Formula, Symmetry, System, Functional, Remark, Result, observed
HfSnPtSe6, "R3, No. 146", "isolated sheet, 2 layers", HISS, -, computed electronic band gap 1.84 eV, -
MnCoGa, "I4mm, No. 107", "(100) slab, 7.4 Å film", DFT (r2SCAN), -, surface energy σ 1.96 J m-2, -
FeCo4Si3, "Cmmm, No. 65", -, DFT (PBEsol), doubtful: the cell and its end members may not have kept one structure, "E_mix (ref. Fe5Si3 and Co5Si3, both Cmmm) 20.09 meV atom⁻¹", -
SiSe2, C2/m, "Sn substituting for Se, 1 in 24", r2SCAN+D3(BJ), -, computed largest Eg near the Fermi energy 1.689 eV; computed highest occupied to lowest unoccupied eigenvalue gap 1.689 eV, undoped SiSe2 (phase not stated): band gap 2.4 eV
In4Ga4P3As5, "P3m1, No. 156", "neutral Ga self-interstitial, 48-atom cell, from the pure elements", r2SCAN+D3(BJ)-ATM, -, formation enthalpy 2.30 eV, -
stannite CZTS, -, "Cd substituting for Zn, 1 in 4", BEEF-vdW, doubtful: the result may have an error that comes from the set-up or the analysis, computed largest Eg near the Fermi energy 0.457 eV, -
Eu2O2S, "P-3m1, No. 164", "(11-20) slab, 5.8 Å film", DFT (PBEsol), "doubtful: differences from other cells or methods may come from unequal k-meshes, smearings or other settings", highest spin magnetic moment among all atomic sites 6.153 Bohr magnetons, -
Ag4CuS2, R-3m, "(0001) surface, 7.1 Å film", vdW-DF3-opt2, -, E_vac − EF 4.79 eV, -